{"formula": "TiLaRbO4", "sg": "Pnma", "xc": "r2SCAN", "theoretical bandgap [eV]": 4.88}
{"formula": "BaSrF4", "sg": "P4/nmm", "xc": "DD-r2SCANH with spin-orbit coupling", "theoretical bandgap [eV]": 11.79}
{"formula": "TlSn2O2Br", "sg": "Cmcm", "xc": "HSE06+D3", "theoretical bandgap [eV]": 2.55}
{"formula": "TaOBr2", "sg": "C2/m", "xc": "HSE06+D3", "theoretical bandgap [eV]": 1.81}
{"formula": "Cs4GeO4", "sg": "P-1", "xc": "HSE06", "theoretical bandgap [eV]": 4.14}
{"formula": "Co4Th4Ca", "sg": "Pmmn", "xc": "r2SCAN+rVV10", "theoretical bandgap [eV]": 0.00}
{"formula": "Cu4PdEu", "sg": "P-6m2", "xc": "r2SCAN", "theoretical bandgap [eV]": 0.00}
{"formula": "MoNa2O4", "sg": "Cmcm", "xc": "PBEsol", "theoretical bandgap [eV]": 4.40, "experiment": "MoNa2O4 (Fd-3m): optical gap 4.57 eV (absorption edge from [F(R)hv]^2 plot, UV-Vis diffuse reflectance)"}